According to PBEsol, the band of the umbrella of CH3 bonded to N (4 modes per cell) at the reacting site before the step O-Hf(C5H5)(NMe2)2* → O-HfH(C5H5)(NMe2)* + MeN=CH2 (earlier: HfCp(NMe2)3 binds at O-H and loses NMe2 as HNMe2) on low-cristobalite SiO2(101) (single-silanol coverage: 4.9 nm⁻²) (1.6 nm² per periodic cell) (remark: not checked against measurements; rough, from few k-points) has an in-plane IR intensity per cell (x + y) of 12 km/mol. According to PBEsol, the band of the antisymmetric deformation of SnH3 bonded to Si (2 modes per cell) at the reacting site after the step SnH4(g) → SnH3* + H* (at the two atoms of one dimer (bare Si and bare Si)) on clean (2 × 1) Si(001) surface (2.4 nm² per periodic cell) (remark: not checked against measurements; the product may have lower forms) has an IR intensity per cell from the dynamic dipole normal to the surface of 7.8 km/mol. At the PBEsol level, the band of the bend of GeH bonded to three Ge (8 modes per cell) at the reacting site after the step Ge-H* + Hf(NEtMe)4 → Ge-Hf(NEtMe)3* + HNEtMe on hydrogen-terminated germanium (100)-(2×1) with one hydrogen atom at each end of every dimer (1.3 nm² per periodic cell) (remark: not checked against measurements; the product may have lower forms; rough, from few k-points) shows an in-plane IR intensity per cell (x + y) of 4300 km/mol.